{"formula": "Tl₂NbS₂", "sg": "P6₃/mmc, no. 194", "xc": "vdW-DF-cx", "density ρ [g/cc]": 8.19, "formation energy ΔE_cp relative to the most competing phases [meV per atom]": 30, "DOS(E_F) [per eV per atom]": 0.38}
{"formula": "As₂Te₂Se", "sg": "R3̄m, no. 166", "xc": "r2SCAN+D4", "density ρ [g/cc]": 5.99, "formation energy ΔE_cp relative to the most competing phases [meV per atom]": 5}
{"formula": "KSr₂Hg₂V₃O₁₂", "sg": "I4₁/acd, no. 142", "xc": "DFT (r2SCAN)", "density ρ [g/cc]": 5.50, "formation energy ΔE_cp relative to the most competing phases [meV per atom]": 23, "cohesion energy [eV/atom]": 5.04}
{"formula": "TaNbO3F3", "sg": "R3m", "xc": "DFT (r2SCAN)", "density ρ [g/cc]": 5.04, "formation energy ΔE_cp relative to the most competing phases [meV per atom]": 20, "cohesion energy [eV/atom]": 6.39, "DOS(E_F) [per eV per atom]": 0.23}
{"formula": "TiNbO₃N", "sg": "P1, no. 1", "xc": "DFT (r2SCAN)", "density ρ [g/cc]": 5.48, "cohesion energy [eV/atom]": 6.67}
{"formula": "Sc₄MgB₄ON₂", "sg": "R3m, no. 160", "xc": "DFT (r2SCAN)", "density ρ [g/cc]": 3.71, "formation energy ΔE_cp relative to the most competing phases [meV per atom]": 92, "cohesion energy [eV/atom]": 6.16, "DOS(E_F) [per eV per atom]": 0.21}
{"formula": "(P₂Cl₂)(AsCl₃)₄", "sg": "P1̄, no. 2", "xc": "rev-vdW-DF2", "density ρ [g/cc]": 2.33, "formation energy ΔE_cp relative to the most competing phases [meV per atom]": 76}
{"formula": "Mg₂Sb₃(BF₄)₄F₉", "sg": "P3, no. 143", "xc": "r2SCAN+rVV10", "density ρ [g/cc]": 3.61, "formation energy ΔE_cp relative to the most competing phases [meV per atom]": 35, "cohesion energy [eV/atom]": 4.74}